Computed values

We ran DFT (PBEsol) on Al2PAs (space group P3m1, No. 156) (uniaxially strained by +3% along [0001]) and found that its lowest zone-center optical phonon frequency (negative if imaginary) is 87.43 cm-1, its relative permittivity εr (electronic contribution, averaged over directions) is 9.027 and its direction-averaged n(0) is 3.005.